Computed values

α-cristobalite SiO2(101) slab bearing 4.9 single silanols (≡Si-OH) per square nanometer of surface, band of the Si-O stretch of OH bonded to Hf and Si (one mode per cell) at the reacting site after the step O-HfCl3* + glycol → O-HfCl2(OCH2CH2OH)* + HCl (earlier: HfCl4 binds at O-H and loses Cl as HCl), A_cell = 1.6 nm² / PBEsol (remark: not checked against measurements; another conformer than in r2SCAN+rVV10; the product may have lower forms) / IR intensity per cell with the field normal to the surface: 44 km/mol